Calculated properties

[DFT (PBEsol)] Hf4W in I4/m (remark: without LO-TO splitting): highest phonon wavenumber at q = 0 (without LO–TO splitting) = 157 cm-1
[DFT (PBEsol)] LaYCu2 in P4/mmm: atomic volume = 21.5 Å³ per atom
[EAM (force field)] orthorhombic AlCo5 in #65: bulk modulus = 143 GPa
[PET-OMat-S (machine-learned potential)] tetragonal PdRuLa2 in #123: wavenumber of the lowest-lying optical phonon at the Brillouin zone centre (negative if imaginary) = 48.39 cm-1